Relaxed structures from a DFT study of Ge on Si's site next to S on O's site in SiO2 (P3221)

They can include metastable forms, forms that only their symmetry keeps from distorting, and reference structures, such as a clean host or a free molecule. Many lattices were held, and may come from another functional. Learned potentials proposed many of the starting structures, and made any amorphous part.

A supercell with the defect (1 Ge, 95 O, 1 S and 47 Si atoms, charge -1, net moment 1 μB), relaxed in HSE06:
144
Lattice="-12.2981 4.2602 0 -2.4596 -12.7805 0 7.3788 4.2602 10.8321" pbc="T T T"
Si -6.044 -10.504 0.033
Si -8.542 -6.286 0.045
Si -6.058 -2.058 0.006
Si -8.502 2.272 0.052
O -4.549 -10.303 0.578
O -7.071 -6.025 0.649
O -2.158 -6.043 0.595
O -9.492 -1.781 0.635
O -4.603 -1.843 0.649
O -12.038 2.463 0.608
O -7.051 2.516 0.704
O -11.846 -5.496 1.026
O -4.615 -6.74 1.138
O -2.152 -2.618 1.112
O -9.51 -6.766 1.234
O -7.057 -2.554 1.17
O -11.957 -2.416 1.157
O -9.547 1.794 1.185
O -2.032 -10.905 1.314
O -4.562 1.889 1.26
Si -3.533 -10.721 1.778
Si -6.058 -6.502 1.805
Si -1.139 -6.52 1.751
Si -8.503 -2.262 1.815
Si -3.572 -2.301 1.801
Si -11.023 2.028 1.781
Si -6.038 2.076 1.871
Si -10.92 -6.397 1.957
O -1.561 -7.936 2.378
O -11.565 -7.808 2.434
O 0.778 -3.612 2.449
O -1.649 0.696 2.439
O -6.57 -7.867 2.487
O -9.029 -3.614 2.509
O -4.082 -3.64 2.533
O -6.518 0.677 2.505
O -3.611 -9.558 2.917
O -1.121 -5.381 2.904
O -8.406 -1.102 2.931
O -3.47 -1.122 2.895
O 1.326 -1.088 2.914
O -5.996 -5.369 2.951
O -6.033 3.215 3.017
O -10.647 -5.54 3.303
Si -2.564 -8.491 3.504
Si -5.081 -4.243 3.645
Si -0.194 -4.247 3.566
Si -7.492 0.033 3.615
Si -2.577 0.039 3.566
Si -10.035 4.309 3.566
Si -7.509 -8.461 3.658
Si -9.85 -4.231 3.755
O -3.375 -7.205 4.022
O -6.023 -3.089 4.244
O -1.126 -3.102 4.212
O -3.552 1.129 4.245
O -8.452 1.16 4.241
O -8.368 -7.287 4.345
O -10.855 -3.115 4.33
O 1.309 1.138 4.267
O -1.731 -9.125 4.736
O 0.703 -4.885 4.741
O -1.655 -0.589 4.733
O -9.098 3.651 4.714
O -6.579 -0.596 4.783
O -4.13 3.627 4.784
O -4.236 -4.891 4.859
O -8.836 -4.726 4.912
Si -3.643 -6.317 5.325
Si 1.24 -6.227 5.442
Si -6.157 -2.007 5.437
Si -1.185 -1.984 5.376
Si -3.652 2.23 5.42
Si -8.571 2.29 5.387
Si 1.249 2.281 5.394
Si -8.474 -6.178 5.516
O 0.26 -1.77 6.048
O 2.707 2.515 6.03
O -2.222 2.451 6.12
O -7.137 2.564 6.071
O -4.702 -7.168 6.191
O -2.305 -6.03 6.166
O -4.74 -1.821 6.168
O -9.671 -1.619 6.163
O -7.057 -6.006 6.252
O 0.184 -6.76 6.534
O -7.278 -2.502 6.466
O -2.217 -2.464 6.509
O 2.711 -2.497 6.523
O -4.703 1.719 6.53
O 0.265 1.805 6.579
O -7.122 6.117 6.585
Si -5.958 -6.798 7.121
Si -3.637 -2.29 7.244
Si 1.272 -2.268 7.199
Si -6.146 1.965 7.2
Si 3.699 2.026 7.198
Si -1.229 -6.524 7.255
Si -8.649 -2.234 7.259
Si -1.179 1.996 7.257
O -4.161 4.652 7.734
O 2.998 -7.86 7.833
O -6.71 0.579 7.772
O 3.219 0.616 7.819
O -1.695 -7.917 7.909
O -4.001 -3.705 7.897
O 0.739 -3.636 7.856
O -1.636 0.595 7.904
O -5.391 -5.902 8.302
O -1.095 -5.413 8.415
O 3.788 -5.415 8.443
O -3.528 -1.154 8.385
O 1.37 -1.153 8.36
O -6.034 3.015 8.427
O -1.103 3.114 8.423
O 3.673 3.121 8.38
Si -4.973 -4.479 8.937
Si 2.169 -8.541 9.037
Si -0.152 -4.269 9.044
Si -7.555 0.005 9.039
Si -2.592 -0.029 9.048
Si 2.309 -0.012 8.996
Si -5.06 4.17 8.984
Si -0.142 4.229 9.081
S -6.747 -3.561 9.311
O 3.77 -3.081 9.6
O -5.951 5.368 9.588
O -1.087 -3.15 9.721
O -3.516 1.132 9.668
O 1.362 1.11 9.654
O 1.268 -7.426 9.768
O -1.032 5.362 9.779
O -4.079 3.632 10.143
O -4.055 -4.863 10.224
O 0.823 -4.881 10.172
O -1.671 -0.651 10.212
O 3.252 -0.602 10.164
O -6.589 -0.44 10.222
O 5.543 3.526 10.156
O 0.813 3.59 10.21
Ge -5.8 -1.955 10.807
Si 3.759 -2.001 10.791
Si 6.199 2.196 10.774
Si -3.57 2.259 10.817
